Simulation summary

Within r²SCAN on r²SCAN+rVV10 geometries, the reaction Hf-O + H2 → Hf-H + H-O of one molecule with one Hf-O bond in a-La<sub>2</sub>Hf<sub>2</sub>O<sub>7</sub> (lowest among the bonds of this kind examined) (remark: the same calculation in r2SCAN+rVV10 missed its lab check on reaction energies; a learned potential made the glass; the search is unsure in glasses with a metal; the energy may include a settling of the glass) is found to have a reaction energy relative to the gas-phase molecule and the pristine glass (negative = exothermic) of 0.12 eV.
Within LC-ωPBE-D3(BJ)/SMD//B3LYP-D4, the aqueous cleavage of the Si-N bond of Si(OPO(OH)2)(OH)2-NHSiH3 (a cluster model of nitride in phosphoric acid) by HF with H3PO4 (associative reaction path, 1 M etchant as a preformed complex, 3 added explicit waters) (remark: this method missed its lab check; the change with temperature is unreliable; ωB97M-V's Si-N barriers are far below those from measured etch rates) is found to have a log₁₀(k<sub>TST</sub>/s⁻¹) per bond (80 °C, [preassociated etchant] = 1 M) of 3.3 and a log₁₀(k<sub>TST</sub>/s⁻¹) per bond (160 °C, [preassociated etchant] = 1 M) of 5.1.
Within LAK on r²SCAN geometries, a Zn atom (bonded to 4 O at 1.88 to 2.26 Å) in a-GaZnO (Ga:Zn = 1:2) (defect-free, melt-quenched sample 5) (remark: such values missed their lab check; a learned potential made the glass) is found to have a C_Q(⁶⁷Zn) of 37.9 MHz.
Vanadium (V, which isn't a vacancy) on Zr's site in monoclinic ZrO2 (space group P21/c) (in its lowest form at each charge) was studied in DD-r²SCAN (remark: not checked against measurements), where its relaxation volume for q = -1, E<sub>F</sub> at the VBM equals -2.6 Å^3 and its charge-state -1 relaxation volume, Fermi level pinned to the conduction band edge equals -2.9 Å^3.
An O atom (neighbours Ga at 1.84 Å (which has 3 O), Zn at 1.98 Å (4 O), Zn at 2.01 Å (4 O), Zn at 2.26 Å (5 O); 2.86 Å from the defect) at an O vacancy (charge 0; the missing O was bonded to 2 Ga and 1 Zn; nearest metals Ga at 1.4 Å, Ga at 1.6 Å, Zn at 1.7 Å, Zn at 3.3 Å and Zn at 3.4 Å) in a-GaZnO (Ga:Zn = 1:5) (1 eV broadening applied, energy calibrant: measured ZnO peak) was studied in r²SCAN with half a core hole (remark: not checked against measurements; a learned potential made the glass), where its O K-edge absorption intensity at the top of peak 1 of 3 (as a cross section) equals 0.92 Mb, its O K-edge XAS peak cross-section (peak 2 of 3) equals 1.40 Mb and its O K-edge XAS peak height (absolute cross section, 3rd of 3 peaks) equals 0.42 Mb.
Within LAK on r²SCAN geometries, O-doped Si<sub>3</sub>Ge (P-4m2, 2.08% of Si sites substituted, 7.5×10²⁰ cm⁻³) (ordered alloy, neutral dopant supercell, mm2 site bonded to 2 Si and 2 Ge, cell not relaxed after doping (undoped r2SCAN lattice), no spin-orbit) (remark: not checked against measurements) is found to have a folding-corrected conduction band slope dE/dk relative to the undoped band's, at the energy one electron per dopant would fill up to of 0.87, an unfolded CB spectral weight at E<sub>F</sub> assuming 1 e⁻ per dopant of 80 %, an O-derived fraction of the conduction band (CB) at the nominal Fermi level for one electron per impurity of 1.7 % and a projected weight of the undoped conduction band on the atom to be replaced, at the level one electron per dopant would reach of 1.5 %.
InMe3 adsorbed on bare anatase TiO2(001) (undissociated, 0.78 molecules/nm²) was studied in RPBE-D3//r²SCAN+rVV10 (remark: not checked against measurements; partly dissociated, with a bond stretched by over 18%; the real surface's reconstruction is left out; the surface is metastable, as it has a lower form; at best metastable, as a reacted form is lower in r2SCAN+rVV10; a bond of the surface opens), where its binding energy to the surface (negative if bound) equals -1.57 eV.
the reaction Si2Cl6* → 2 SiCl3* on Si-terminated PtSi(011) (axes b < a < c) precovered with 3.8 CH2CHCH2 per nm² (1.58 nm² surface supercell) was studied in RPBE//rev-vdW-DF2 (remark: the barrier may be too low, as DFT didn't follow the whole path; DFT didn't follow the whole path), where its apparent activation energy relative to the gas-phase reactant equals 2.15 eV.
self-trapped holes (a peroxide at charge +2) in amorphous Ga-Zn oxide (Ga:Zn = 1:1) (Fermi level at the conduction band minimum, against the perfect film) was studied in DD-PBE0 (remark: a learned potential made the glass; not checked against measurements, and a related check on crystals missed), where its spread (standard deviation) across sites of the defect formation energy for the Fermi level at the valence-band top, charge state +2 equals 0.48 eV.
the homogeneous gas-phase protolytic reaction between BF<sub>2</sub>CH<sub>3</sub> and HF producing BF<sub>3</sub> and CH<sub>4</sub> was studied in transition-state theory with Eckart tunneling on r²SCAN-D4//ωB97X-D3(BJ) (remark: the same calculation in ωB97M-V missed its lab check on rates), where its log10(k<sub>∞</sub>/cm³ molecule⁻¹ s⁻¹) at 100 °C equals -25.7, its log10(k<sub>∞</sub>/cm³ molecule⁻¹ s⁻¹) at 200 °C equals -23.3, its log10(k<sub>∞</sub>/cm³ molecule⁻¹ s⁻¹) at 300 °C equals -21.6 and its log10(k<sub>∞</sub>/cm³ molecule⁻¹ s⁻¹) at 400 °C equals -20.4.
Within PBE0-D3(BJ)//ωB97X-D3(BJ), the reactant complex of the gas-phase oxidative addition Ru(cod)(CO)2 + SiH2Cl2 → RuH(SiHCl2)(cod)(CO)2 (singlet; cod: 1,5-cyclooctadiene) (remark: not checked against measurements) is found to have a H(298 K) − ΣH(free reactants, 298 K) of -31.6 kJ mol⁻¹.
Within DFT-r2SCAN, manganese interstitial in methylated silica glass (SiCOH) with two methyls per three silicon atoms (q = 0, average of the lowest-energy sites of the cells) (remark: the glass is a bond-switching model) is found to have a Bader charge of Mn of 1.20 e and a total spin moment of the cell of 5 μB.
Within r²SCAN-D4//ωB97X-D3(BJ), the homogeneous gas-phase protolytic reaction between SnClF and HF producing SnF<sub>2</sub> and HCl is found to have a ΔH<sub>rxn</sub> at 298 K of 15.8 kJ mol⁻¹.
Within rev-vdW-DF2, adsorbed (CH<sub>3</sub>)<sub>3</sub>CNH<sub>2</sub> on Ir(111) (cyclopentadienyl precoverage 1.9 nm⁻²) (1.61 nm² surface supercell) (remark: this method missed its lab check on clean surfaces; the layer has a lower arrangement that the search missed; the clean surface's cell may differ in width) is found to have a weakening of adsorption relative to the clean surface (positive if weaker) of 0.25 eV.
Within rev-vdW-DF2, the decomposition of NH<sub>3</sub>* to NH<sub>2</sub>* + H* over Al/Ni-terminated NiAl(110) in the presence of coadsorbed NH (6.4 nm⁻²) (0.94 nm² surface supercell) (remark: not checked against measurements; the surface itself rearranges) is found to have a ΔE<sub>rxn</sub> (species adsorbed separately) of -0.24 eV.
Within PBEsol ΔSCF on r²SCAN+rVV10 geometries, a C atom (in C2H5Zn; bonded to 3 H and C) of the adsorbed product of the step O-H* + ZnEt2 → O-ZnEt* + C2H6 on hydroxylated (-111) surface of monoclinic HfO<sub>2</sub> (2.3 terminal OH/nm², 2.3 bridging OH/nm², 2.3 H<sub>2</sub>O/nm²) (at a coverage of 0.76/nm²) (remark: not checked against measurements; the product may have lower forms) is found to have a C 1s core-level shift (CLS) relative to C bonded to 3 H and C in gas-phase ZnEt2 of -0.97 eV.
Within optB88-vdW//rev-vdW-DF2, SiH<sub>2</sub>Cl<sub>2</sub>* → SiH<sub>2</sub>Cl* + Cl* on Si-terminated NiSi<sub>2</sub>(111) with 8.7 Cl nm⁻² preadsorbed (1.15 nm² surface supercell) (remark: the same calculation in rev-vdW-DF2 missed its lab check on clean surfaces' barriers; the surface itself rearranges; the layer rearranges into a higher form than its reference, and a lower one may exist; the barrier may be too high, as the path starts above the reactants' lowest state) is found to have a reverse barrier referenced to the products adsorbed separately of 1.42 eV.
Vac<sub>N</sub>-Ga<sub>Al</sub> in AlN (N↑ − N↓ equivalent to 1 μB at q = +2 and 0 μB at q = +1) was studied in DD-r²SCAN, where its (+/2+) CTL above the VBM equals 1.42 eV and its (+/2+) CTL below the CBM equals 5.23 eV.
Within RPBE on rescaled r²SCAN geometries, S trapped at a vacancy of Ta in TaN (space group P-62m) (the lowest of the inequivalent Ta sites) (remark: not checked against measurements; the small cell strains the interstitial, raising its energy; includes the vacancy's move to another kind of site) is found to have a log10 of the vacancy concentration per host atom required to trap 50% of the S at 100 °C of -25.3, a log10 of the vacancy concentration per host atom required to trap 50% of the S at 400 °C of -14.2 and a log10 of the vacancy concentration per host atom required to trap 50% of the S at 800 °C of -9.1.
SiH<sub>3</sub>(a) → SiH<sub>2</sub>(a) + H(a) on the Pt(111) facet was studied in harmonic transition-state theory on rev-vdW-DF2 (remark: this method missed its lab check on barriers; the saddle is mainly another motion than the bond's breaking), where its log10(k<sub>f</sub>/s⁻¹) at 200 °C equals 12.0, its log10(k<sub>f</sub>/s⁻¹) at 300 °C equals 12.0, its log10(k<sub>f</sub>/s⁻¹) at 400 °C equals 12.0 and its log10 of the reverse rate coefficient in s⁻¹ per surface site at 300 °C, for unit coverages of the reacting species equals 3.2.
Within CCSD(T) with a fixed core hole on r²SCAN+rVV10 geometries, an O atom (bonded to C) of gaseous isocyanic acid (HNCO) (isolated molecule) is found to have an O 1s BE shift from O with 2 bonded H neighbors in H<sub>2</sub>O vapor of 0.32 eV.
an O vacancy near the SiO<sub>2</sub>/polar-Al<sub>0.25</sub>Ga<sub>0.75</sub>N interfaces (5.9 Å into the amorphous SiO2 from interface 1, the metal face, (0001), of Al0.25Ga0.75N against SiO2, total charge 0, reaction: among the atoms of Si-Si + H2, a step that breaks H-H and forms Si-H and Si-H) was studied in DFT-r2SCAN (remark: one path at one site in one model; may include a change elsewhere in the stack; the reactants have a lower arrangement; not checked against measurements), where its reaction energy equals -2.89 eV.
Within RPBE on rescaled rev-vdW-DF2 geometries, outward diffusion of O at the TiN(100) surface (1.4 O atoms/nm², from its most stable site up to 2.15 Å deep to that on the surface) (remark: not checked against measurements; a host atom moved far off its site) is found to have an overall classical barrier height (ZPE excluded) of 0.00 eV.
The Na<sub>i</sub> defect in β-Si<sub>3</sub>N<sub>4</sub> (+1 charge state, 1 × 10²⁰ defects per cm³, excluding scattering by free carriers, isotropic average) was studied in PBEsol (partly with r²SCAN force constants) + T-matrix and Boltzmann transport (remark: the same calculation in r2SCAN missed its lab check on dopants that give free carriers; the defect's scattering is probably a little low; this method makes the pure crystal's conductivity far too high; rough, as an atom is too loosely held to be harmonic), where its LTC at 300 K with the defect modelled as massless and altering only the interatomic force constants equals 118 W/m·K.
Within PBEsol on r²SCAN geometries, vacancy-assisted indium migration in TiRu (space group Pm-3m, No. 221) (substitutional on the Ru site, paired with V_Ru) (remark: not checked against measurements; a structure wasn't relaxed in its final electronic state; an upper bound; activation energies built on it missed their lab check) is found to have an activation energy for migration in three dimensions of 4.07 eV and an E<sub>saddle</sub>,max (solute hops) − E<sub>min</sub> (solute–vacancy pair) of 1.42 eV.
Within DFT-HSE06, a Si dangling bond (backed by three Si, a centre of the Pb family) with B in place of the Si near the interface of Si<sub>4</sub>O<sub>5</sub>N<sub>2</sub> layer on Si(001) (Si side of interface 1, d = 0.9 Å) (remark: one site in one model) is found to have a M<sub>tot</sub> (spin) for charge state -1 of 1 μB, a d<sub>min</sub> of the B atom (bond to Si, q = -1) of 2.009 Å, an IAO charge on the boron atom (q = -1) of -0.79 e and a largest Hirshfeld atomic magnetic moment, on B, in charge state -1 of 0.46 μB.
An O atom (bonded to 1 In, 1 Ga and 1 Zn; 3.94 Å from the defect) at an O vacancy holding one H (charge +1; as H on metal; the missing O was bonded to 3 In; nearest metals In at 2.1 Å, In at 2.3 Å, In at 2.5 Å, Zn at 3.4 Å and In at 3.5 Å) in amorphous multicomponent oxide with In, Ga and Zn cations in a mole ratio of 5:1:6 was studied in LAK on r²SCAN geometries (remark: such values missed their lab check; a learned potential made the glass), where its ¹⁷O quadrupole coupling constant (C_Q) equals 2.57 MHz.
Within ωB97M-V/SMD//B3LYP-D4, the aqueous cleavage of the Si-C bond of SiF3-CH=CH2 (a cluster model of a low-k film, as made or after a plasma) by OH⁻ (3 further explicit waters, etchant at 1 mol/L, associative path) (remark: this method missed its lab check) is found to have a gas-phase electronic term ΔE‡_gas of the Gibbs energy of activation at 25 °C of 150.1 kJ mol⁻¹, an implicit-solvent correction to the activation free energy at 25 °C of -14.4 kJ mol⁻¹, a ΔZPVE term in ΔG‡ (25 °C) of -11.1 kJ mol⁻¹, a ΔH<sub>therm</sub> contribution to ΔG‡(25 °C) of -4.2 kJ mol⁻¹ and an entropic component of the activation free energy (−TΔS, 25 °C) of 9.6 kJ mol⁻¹.
Within HSE06 ΔSCF on r²SCAN geometries, a random atom in amorphous In-Zn oxide (In:Zn = 2:1) (defect-free) (remark: not checked against measurements; a learned potential made the glass) is found to have a mean In 3d core-level binding-energy shift over 16 sites (relative to the In mean in the defect-free film) of -0.06 eV, an In 3d BE shift vs. the defect-free film's In mean (lowest of 16 sites) of -0.41 eV, a maximum ΔE<sub>B</sub>(In 3d) over 16 sites, referenced to the mean for In in the defect-free film of 0.61 eV, an In 3d XPS BE shift variability between sites (1 SD, n = 16) of 0.28 eV, a mean In 3d core-level binding-energy shift over the 3 sites bonded to 5 O (relative to the In mean in the defect-free film) of 0.11 eV and a mean In 3d core-level binding-energy shift over the 12 sites bonded to 6 O (relative to the In mean in the defect-free film) of -0.16 eV.
Within HSE06 on r²SCAN geometries, the metal atom (of those within 4 Å) whose 1s level changes most at an O vacancy (charge +2) in amorphous In-Ga-Zn oxide (In:Ga:Zn = 3:2:1) (remark: such values missed their lab check, which had only other elements; a learned potential made the glass; some sites aren't minima in HSE06; some sites include a lasting rearrangement of the glass) is found to have a site-averaged magnitude of C_Q for ¹¹⁵In (18 sites with In in that position) of 277 MHz, a magnitude of the ¹¹⁵In NQCC C_Q, lowest of 18 In-occupied sites of 193 MHz, a ¹¹⁵In C_Q magnitude (max. of 18 In sites) of 366 MHz and a ¹¹⁵In NQCC (C_Q) magnitude scatter (1σ, N = 18 In sites) of 52 MHz.
Within HSE06 on r²SCAN geometries, GaAs (F-43m) with Ca on 6.25% of the Ga sites (1.4×10²¹ cm⁻³) (periodic array of neutral dopants, at the undoped r2SCAN lattice, no spin-orbit coupling) (remark: this method missed its lab check) is found to have a blue shift of the absorption edge of 0.595 eV.
Within DFT-r2SCAN, an O atom (bonded to 2 Ga and 2 Zn; 3.17 Å from the defect) at an O vacancy with one H 2.2 Å away (charge -1; as H on metal; the missing O was bonded to 2 Ga and 1 Zn; the metals nearest to the vacant site are Ga at 1.6 Å, Ga at 1.6 Å, Zn at 2.1 Å, Ga at 3.2 Å and Zn at 3.4 Å) in a-InGaZnO<sub>4</sub> obtained at a quenching rate of 3 K ps⁻¹ (remark: such values missed their lab check; a learned potential made the glass; metals trap two of the electrons, and in HSE06 such forms are almost never as stable as charge +1) is found to have a ¹⁷O quadrupole coupling constant (C_Q) of 3.14 MHz and a quadrupole asymmetry parameter η of 0.51.